Calculations on a (001)-oriented slab of CaPd₂Sn (ca. 11 Å thick, in the ordered crystal's own setting, outermost Ca sites occupied by Sr) with DFT-PBEsol yield a calculated electronic band gap of 0.00 eV.
With hybrid DFT (HSE06), we obtain for V₂IrTe₆ (#12) a calculated electronic band gap of 0.00 eV.
With hybrid DFT (HSE06), we obtain for a (001)-oriented slab of ScZnIn₂ (t_film ≈ 7 Å, surface ∥ parent {0001}_hex, Ga replacing the outermost In) a calculated electronic band gap of 0.00 eV.
With HISS, we obtain for Y₃BiTe₂ (#12) a calculated electronic band gap of 0.00 eV.